Computed values

crystal, space group, functional, remark, magnetic moment [μB per atom]
Ba₅Ni₅F₂₉, P1, r2SCAN+U, the magnetic order is undecided, 0.03
U₂RuSb₄, P4̄m2, r2SCAN+rVV10, -, 0.00
Rb2MoCl6, Fm-3m, PBE, -, 0.22
Lu₆FeSb₂, P6̄2m, r2SCAN, -, 0.10
Ni₃SeO₈, R3̄m, r2SCAN+rVV10, the magnetic order is undecided, 0.02
KBe₂(BO₃)F₂, R3̄c, r2SCAN, -, 0.00
Ba2CuWO6, I4/m, PBE, -, 0.09
Li3SiBO5, P21, r2SCAN, -, 0.00
TiNbCN, R3m, r2SCAN, -, 0.00
Li₆NBr₃, Fm3̄m, PBE, -, 0.00
KTcAs, P4/nmm, r2SCAN, -, 0.27
CaMn₂F₆, C2/m, r2SCAN, -, 0.00